- the gas-phase reaction Ti(NHMe)(OMe)3 → Ti(OMe)3 + NHMe: a collision-limit estimate on r²SCAN-D4//PBE0-D3(BJ) (remark: not checked against measurements) log10 of an upper bound on the high-pressure rate constant in s⁻¹ (200 °C) -15.3, log10 of an upper bound on the high-pressure rate constant in s⁻¹ (300 °C) -9.3, log10 of an upper bound on the high-pressure rate constant in s⁻¹ (400 °C) -5.0
- reaction HI* → H* + I* on Ir(111) precovered with 3.1 acac per nm², 1.61 nm² cell, acac: acetylacetonate: harmonic transition-state theory on RPBE//rev-vdW-DF2 (remark: the layer has a lower arrangement that the search missed; the barrier may be far too high, as the path may not begin at the reactant's lowest pose; the layer rearranges into a higher form than its reference, and a lower one may exist; the search may have missed a lower arrangement of the layer; the saddle is mainly another motion than the bond's breaking; the reactant is unbound in this method, so this means little) log10 of the forward rate constant in s⁻¹ (200 °C) -5.8, log10 of the forward rate constant in s⁻¹ (300 °C) -2.7, log10 of the forward rate constant in s⁻¹ (400 °C) -0.5
- CaF2 (space group Fm-3m), O on F's site next to a vacancy of F, in its lowest form at each charge: hybrid DFT (HSE06) (remark: not checked against measurements) change in formation energy at a hydrostatic volume change of -1.5% (charge 0) 8 meV, change in formation energy at a hydrostatic volume change of +1.5% (charge 0) -11 meV, change in formation energy at -2% biaxial strain in the (001) plane in the most favourable orientation (charge 0) -15 meV, change in formation energy at +2% biaxial strain in the (001) plane in the most favourable orientation (charge 0) -60 meV, change in formation energy at -1% strain under uniaxial stress along [110] in the most favourable orientation (charge 0) 0 meV, change in formation energy at +1% strain under uniaxial stress along [110] in the most favourable orientation (charge 0) -7 meV
- Ge-doped GaP (F-43m, 6.25% of Ga sites substituted, 1.5×10²¹ cm⁻³), periodic array of neutral dopants, at the undoped r2SCAN lattice, no spin-orbit coupling: LAK on r²SCAN geometries (remark: not checked against measurements; its carriers are neither clearly free nor bound) energy of the conduction valley at L relative to the band edge (undoped host) 0.234 eV, energy of the conduction valley at Γ relative to the band edge (undoped host) 0.657 eV
- *NH3 → *NH2 + *H on CO*-precovered Mo(321), 9.0 CO* nm⁻², 1.11 nm² cell: rev-vdW-DF2 (remark: the layer has a lower arrangement that the search missed; the search may have missed a lower arrangement of the layer) N-H distance in the transition state (breaking bond) 1.43 Å, magnitude of the transition state's imaginary frequency (rigid slab) 1274 cm-1, net Bader charge on the adsorbate in the transition state -0.14 e, zero-point correction to the forward barrier -0.16 eV
- Ga-Zn-O in the amorphous phase (Ga:Zn at. ratio 2:1), Zn atom (bonded to 4 O; 3.68 Å from the defect) at an O vacancy (charge 0; the missing O was bonded to 3 Ga; nearest metals Ga at 1.3 Å, Ga at 1.8 Å, Ga at 2.9 Å, Zn at 3.4 Å and Ga at 3.5 Å): LAK on r²SCAN geometries (remark: such values missed their lab check; a learned potential made the glass; includes a lasting rearrangement of the glass; the sign means little, as η is near 1) quadrupole coupling C_Q of ⁶⁷Zn 26.8 MHz
- diamond (carbon), B_C-Ge_C pair, charge 0, spin 1/2, about C3v symmetry, nucleus: B with 3 C at 1.54 Å and 1 Ge at 1.86 Å, part of the defect and with the most spin: hybrid DFT (HSE06) (remark: in a test radical the isotropic part was over 25% off the all-electron value) isotropic ¹¹B hyperfine coupling a 31.7 MHz, axial ¹¹B hyperfine coupling b (A∥ = a + 2b) 26.1 MHz
- prereactive complex in the gas-phase abstraction reaction of TaI5 with GeH3 forming TaI4 and GeH3I, doublet: PBE0-D3(BJ)//ωB97X-D3(BJ) (remark: not checked against measurements; strong spin-orbit coupling is left out) enthalpy at 298 K relative to the separated reactants -31.2 kJ/mol
- gaseous Ir(PF3)3, name: tris(trifluorophosphine)iridium: G0W0@ωB97X-D3(BJ)//ωB97X-D3(BJ) (remark: not checked against measurements) binding energy of occupied level 7 (counted from the highest, with levels of like energy grouped) 11.2 eV, binding energy of occupied level 8 (counted from the highest, with levels of like energy grouped) 13.1 eV, binding energy of occupied level 9 (counted from the highest, with levels of like energy grouped) 14.2 eV, binding energy of occupied level 10 (counted from the highest, with levels of like energy grouped) 14.5 eV, binding energy of occupied level 11 (counted from the highest, with levels of like energy grouped) 15.2 eV, binding energy of occupied level 12 (counted from the highest, with levels of like energy grouped) 16.0 eV
- inward migration of F at the ZrSi2(021) surface with Si termination, axes c < a < b, the most weakly bound atom of an adsorbed layer of 9.8 F atoms/nm² (6 per cell), with the others left on the surface, from its most stable site on the surface to that up to 2.58 Å deep: RPBE on rescaled rev-vdW-DF2 geometries (remark: not checked against measurements; a whole plane shifted sideways, so it may depend on the slab's size; the saddle leads to a state with another adatom moved) overall barrier (without zero-point energy) 3.98 eV
- ZrN (zirconium(III) nitride) (space group Fm-3m, #225), Fe_Zr: DFT (r2SCAN) (remark: not checked against measurements) solution energy (against bulk Fe and bulk Zr) 3.56 eV
- Al3 Ru2 (space group I4/mmm, #139), Na_Al, the lowest of the inequivalent sites, rich limits set by the pure elements or spontaneous vacancies, ignoring other compounds: optB86b-vdW on r²SCAN geometries (remark: not checked against measurements) solution energy (Ru-rich, Na from bulk Na) 2.31 eV, solution energy (Al-rich, Na from bulk Na) 3.43 eV
- Al2O3 on (0001)-oriented GaN, interstitial H (charge -1; 5.2 Å into the amorphous Al2O3 from the interface at the Ga face (0001) of GaN; nearest its centre are H at 0.0 Å, Al at 1.6 Å and Al at 2.3 Å) in a stack: PBEsol on HSE06 geometries (remark: atoms' shifts narrowly missed their lab check; one small model of the interface; the glass has partly ordered; atoms move off their sites) initial-state O 1s binding-energy shift caused by the defect (one atom 3.2 Å from the defect's centre) -0.26 eV
- Nb2N (space group P-31m), Pd migration by the interstitial mechanism: DFT (r2SCAN) Bader charge of Pd (at the transition state) -0.96 e, magnetic moment of Pd (at the transition state) 0 μB, relaxation volume (at the transition state) 17.0 Å³, shortest Pd-Nb distance (at the transition state) 2.27 Å, shortest Pd-N distance (at the transition state) 2.74 Å
- AlSb (F-43m) with Be replacing 3.12% of the Al atoms (5.4×10²⁰ cm⁻³), periodic array of neutral dopants, at the undoped r2SCAN+rVV10 lattice, no spin-orbit coupling: HSE06 on r²SCAN geometries (remark: this method missed its lab check) optical effective mass (undoped host with as many holes in rigid bands) 0.413 m_e, unscreened plasma energy (undoped host with as many holes in rigid bands) 1.34 eV
- hexagonal lanthanum(III) oxide (space group P-3m1, #164), Si_La-Y_La pair, charge +1, C1 but nearly Cs symmetry: HSE06 at r²SCAN's lattice mean distance from Si to 4 O neighbours (for the defect's Si) 1.654 Å
- SiHCl3/AlN(10-10) adsorption system with a bare substrate, coverage 1.08 per nm², reacted: split into SiHCl2 (on Al and N) and Cl (on Al), 1 Si-Cl bond opened: rev-vdW-DF2//r²SCAN+rVV10 (remark: not checked against measurements; other products may be lower) reactive adsorption energy from the gas (negative if exothermic) -3.49 eV
- first transition state in aqueous cleavage of the Si-N bond of Si(CH3)(OH)2-NHSiH3 (cluster model of SiCN) by OH⁻ with N(CH3)4⁺, 3 further explicit waters, etchant at 1 mol/L, its parts already together, associative path; at this point: Si-O forms and H transfer: B3LYP-D4/C-PCM Si-N distance (bond to the leaving group) 1.730 Å, magnitude of the imaginary frequency 142 cm-1, Si-O distance (forming bond) 2.428 Å, angle between the forming bond and the bond to the leaving group 80 degrees
- Si2Cl6* on iPr-amd-precovered Si-terminated CoSi2(111) (1.3 iPr-amd per nm²), 1.49 nm² cell, iPr-amd: N,N'-diisopropylacetamidinate: rev-vdW-DF2 (remark: this method missed its lab check on clean surfaces) adsorption energy (negative if bound) -0.52 eV
- Pt_6 on hydroxylated m-HfO2(-111) (2.3 terminal and 2.3 bridging OH groups per nm²), lowest form found, unreacted with the surface: HSE06+D3(BJ)//r²SCAN+rVV10 (remark: the same calculation in r2SCAN+rVV10 missed its lab check; rests on an intact structure that is metastable against reacting with the surface) binding energy per atom against isolated adatoms (positive if bound) 0.40 eV, binding energy per atom against free atoms (positive if bound) 3.92 eV, energy to split into adsorbed clusters of 4 and 2 atoms 1.89 eV
- NbBr5* dissociation into NbBr4* and Br* on Si-terminated NbSi2(10-12) with 5.2 preadsorbed I atoms per nm², 1.53 nm² cell: harmonic transition-state theory on rev-vdW-DF2 (remark: this method missed its lab check on clean surfaces' barriers; the saddle has no imaginary mode on a rigid slab; the surface itself rearranges; the layer rearranges into a higher form than its reference, and a lower one may exist; may be too fast, as any rise to the separated fragments isn't counted) log10 of the reaction probability per collision from the gas (300 °C, if the layer doesn't block it) -9.2
- amorphous oxide with a metal composition of In:Ga:Zn = 1:3:6, O atom (bonded to 4 Zn; 2.52 Å from the defect) at an O vacancy (charge 0; the missing O was bonded to 1 Ga and 2 Zn; nearest metals Zn at 1.3 Å, Ga at 1.6 Å, Ga at 2.8 Å, Zn at 2.9 Å and Zn at 3.4 Å): DFT (r2SCAN) (remark: not checked against measurements; a learned potential made the glass; with the core hole its sign may differ) initial-state O 1s binding-energy shift (relative to its element's mean in the defect-free film) -0.08 eV, initial-state O 1s binding-energy shift (relative to the same atom without the defect) -0.08 eV
- HfO2:(Al,Ta) in the polar Pca2₁ phase, on 6.25% and 6.25% of cation sites respectively, (001) film at 0% biaxial strain, one quasi-random Hf28Al2Ta2O64 cell: r²SCAN+rVV10 mean bond length of Al 1.961 Å, effective coordination number of Hf 6.6
- gaseous Ti(NMe2)3(SMe)⁻, doublet, anion of: tris(dimethylamido)(methanethiolato)titanium: ωB97X-D3(BJ) largest N-Ti-S angle 112 degrees
- (101) face of α-cristobalite (SiO2) bearing 4.9 single silanols (≡Si–OH) per square nanometre, reaction O-AlMeCl* + N2O → O-AlCl(OMe)* + N2 (oxidant's insertion; following O-H* + AlMe2Cl → O-AlMeCl* + CH4; the grafted Al is bonded to one O and one OH of the surface), 1.63 nm² cell: transition-state theory on rev-vdW-DF2//r²SCAN+rVV10 (remark: not checked against measurements) log10 of the rate of crossing the barrier in s⁻¹ (from the gas at 1 Torr, per free site, 100 °C) -16.2, log10 of the rate of crossing the barrier in s⁻¹ (from the gas at 1 Torr, per free site, 200 °C) -12.2, log10 of the rate of crossing the barrier in s⁻¹ (from the gas at 1 Torr, per free site, 300 °C) -9.6, log10 of the rate of crossing the barrier in s⁻¹ (from the gas at 1 Torr, per free site, 400 °C) -7.7, log10 of the rate constant of crossing the barrier in s⁻¹ (from the adsorbed state, 100 °C) -8.7, log10 of the rate constant of crossing the barrier in s⁻¹ (from the adsorbed state, 200 °C) -4.2
- H2* + Cl* → HCl* + H* step on Co/Si-terminated CoSi(100) bearing a Cl precoverage of 8.5 atoms per nm², 1.17 nm² cell: rev-vdW-DF2 (remark: not checked against measurements; the surface itself rearranges; the layer rearranges into a higher form than its reference, and a lower one may exist) reaction energy (each species adsorbed separately) -0.45 eV
- bixbyite In2O3 (space group Ia-3), Sn on In's site next to a vacancy of O, on the In site with 6 O neighbours at a mean 2.19 Å, net spin 0 μB at charge +3 and 1 μB at charge +2: hybrid DFT (HSE06) (remark: one charge is never the lowest (negative U); the pair isn't bound at some charges; the host also self-traps holes; such barriers missed their lab check, and real ones can be far lower) classical capture barrier from the configuration-coordinate curves (hole capture at charge +2) 0.71 eV
- zincblende gallium monoarsenide, As_Ga-Be_Ga pair, charge 0, spin 1/2, about Cs symmetry, nucleus: Be with 4 As at 2.27 to 2.29 Å, part of the defect, 6.31 Å from the atom with the most spin: DD-PBE0 on HSE06 geometries isotropic ⁹Be hyperfine coupling a -0.07 MHz, axial ⁹Be hyperfine coupling b (A∥ = a + 2b) -0.18 MHz, quadrupole coupling eQVzz/h of ⁹Be 0.18 MHz, net spin on the atom (in its Voronoi cell) 0.011 electrons
- Si (elemental silicon) (space group Fd-3m, #227), Pd_i at the 90° Shockley partial, Burgers vector 1/6⟨112⟩, line along ⟨110⟩, glide plane (111), core structure: glide set, with the single-period reconstruction, one defect per 15.4 Å of line: DFT (r2SCAN) distance from Pd to its nearest atom (in the bulk, charge 0) 2.46 Å, Löwdin charge of Pd (in the bulk, charge 0) 0.43 e, relaxation volume (in the bulk, charge 0) 7.8 Å³
- a free-standing (110) film of 8 cation layers cut from monoclinic (P21/c) Hf0.5Zr0.5O2, Hf and Zr in alternate planes, with 3 HCl taken up on each face per 38 Å² cell: r²SCAN+rVV10 (remark: not checked against measurements; sensitive to the arrangement of H) effective coordination number in cation layer 1 (counted from the face with the higher vacuum level) 6.6, effective coordination number in cation layer 2 (counted from the face with the higher vacuum level) 6.7, effective coordination number in cation layer 3 (counted from the face with the higher vacuum level) 6.7, effective coordination number in cation layer 4 (counted from the face with the higher vacuum level) 6.7, effective coordination number in cation layer 5 (counted from the face with the higher vacuum level) 6.8, effective coordination number in cation layer 6 (counted from the face with the higher vacuum level) 6.7
- OH-terminated amorphous InGaZnO4 (6.9 OH nm⁻²), band of the O-H stretch of OH bonded to Ga (one mode per cell) at the reacting site before the step O-GaMe2* + H2O → O-GaMe(OH)* + CH4 (earlier: GaMe3 binds at O-H and loses Me as CH4), 1.2 nm² cell: r²SCAN+rVV10 (remark: not checked against measurements; one small patch, and a learned potential made the glass) infrared intensity (per cell, field normal to the surface) 6.8 km/mol
- Ga-Zn-O in the amorphous phase (Ga:Zn at. ratio 1:1), O atom (bonded to 2 Ga and 1 Zn; 2.85 Å from the defect) at an O vacancy (charge +2; the missing O was bonded to 2 Ga and 1 Zn; nearest metals Ga at 1.7 Å, Ga at 2.0 Å, Zn at 2.3 Å, Ga at 2.6 Å and Ga at 2.7 Å): HSE06 on r²SCAN geometries (remark: such values missed their lab check; a learned potential made the glass) quadrupole coupling C_Q of ¹⁷O 5.96 MHz